compound; symmetry; system; theory; result
ordered W₀.₅Mo₀.₅Si₂; C2/m, no. 12; (100)-oriented surface, 3.9-Å-thick slab; PET-OMAD-S (machine-learned potential); surface energy σ 2.44 J m-2
L10 CuNi; -; -; r2SCAN; θ_D from elastic constants 414.7 K
Mg2GeSnN4; Pc; -; HSE06@PBE; calculated energy gap 2.81 eV
Cu₄SnN₄; P4̄3m, no. 215; -; WC; electronic density of states near the Fermi level (within about 0.4 eV) 0.710 states/eV per atom